Calculated properties

At the r2SCAN+rVV10 level, (NH4)3Ti4O6F7 [C2] shows a magnetic moment of 0.00 μ_B/atom. At the DFT-r2SCAN level, the (10-10) surface plane of strontium carbodiimide [P63/mmc] shows a surface energy γ of 0.54 J m-2. At the DFT-r2SCAN level, Tb4Al13 [Im-3m] shows a volume of 19.5 Å³ per atom. According to DFT-r2SCAN, MoMnP [P-62m] has a volume of 12.8 Å³ per atom.